Calculated properties

According to r2SCAN meta-GGA, a neutral vacancy on the Ti sublattice (VTi) (site 2 of 3) in NbSi6Ti5 (No. 71) (24-atom host supercell) has a mean outward shift of the defect site's first shell of neighbours of -0.035 Å and a largest shift of a host atom of 0.190 Å.
At the vdW-DF level, a thin film exposing the (100) face of AlIr4 (~9 Å thick ({310} of the parent cubic lattice)) shows a work function of 4.5 eV.
At the HSE06 hybrid DFT level, substitutional Ge on the Ga site (GeGa) in As2GaIn2Sb (No. 164) (1 out of 4) shows a density of states within about 0.4 eV of the Fermi level of 0.384 states/eV per atom.
At the HSE06 hybrid DFT level, chalcopyrite BeCN2 shows a calculated band gap of 5.2 eV.
According to DFT (PBEsol), O3VZn (100) (No. 62) (slab thickness = 5.1 Å) has an ionization potential of 4.1 eV.
At the DFT-LDA level, a neutral vacancy on the Ag sublattice (VAg) (site 2 of 2) in AgS2 (No. 9) (36-site supercell, μ_S at the S-rich limit) (remark: doubtful: it includes the strain energy of another functional's geometry) shows a formation energy of 0.9 eV.
According to optB88-vdW, the (100) surface of LaRh2P2 (I4/mmm) (8.3 Å film) has a density of states within about 0.2 eV of the Fermi level of 0.601 states/eV per atom.
At the r²SCAN+rVV10 level, substitutional Ca on the Mg site (CaMg) in MgNiP (No. 129) (1 out of 16) shows a substitution energy of -0.5 eV.